DFT results

Ga2Al2SbAs3 in Amm2, orthorhombic; r2SCAN+D3(BJ); calculated band gap 0.7 eV
B2 ruthenium aluminide; RPBE; N(E) within ~0.2 eV of EF 0.828 states/eV per atom; average Fermi velocity 5.353 10⁵ m/s
Nb2IrCo5 in Amm2; GGA-PBE; N(E) within ~0.2 eV of EF 0.863 states/eV per atom
MnFeCo in I4mm, +2% uniaxial strain along [100], other dimensions held; MEAM (force field); E(ε) − E(0) 2.729 meV per atom; uniaxial stress (tension positive) 3.676 GPa